DFT results

## Mo(PhEt)2 adsorbed on Mo(111), PhEt: ethylbenzene
optB88-vdW//rev-vdW-DF2 results
remark: the same calculation in rev-vdW-DF2 missed its lab check; an adsorbate's ring lies on the surface, and has nearly left its metal; some starts fell apart, so it may be short-lived
adsorption energy E_ads (negative = bound): -2.61 eV